We ran PET-OMat-S (machine-learned potential) on Ti₂RuRhCo₂Al₂ in P4̄m2, no. 115 (remark: without LO-TO splitting) and found that its highest phonon wavenumber at q = 0 (without LO–TO splitting) is 389 cm^-1.
We ran PBEsol on MnAgCu₂ in R3̄m, no. 166 (P = 15 GPa) and found that its near-Fermi-level density of states (DOS, window half-width ≈ 0.4 eV) is 0.435 states/eV per atom and its maximum atom-resolved spin moment is 3.488 μ_B.
When PbSrSn₂O₆ in P4/mmm, no. 123 (P = 6 GPa) is calculated with PBEsol0, the calculated direct gap Eg,dir is 5.170 eV.
We ran SG4 on InAl₆P₂As₅ in Imm2, no. 44 (using the GaAl₆P₂As₅ cell parameters) and found that its calculated direct gap Eg,dir is 1.095 eV.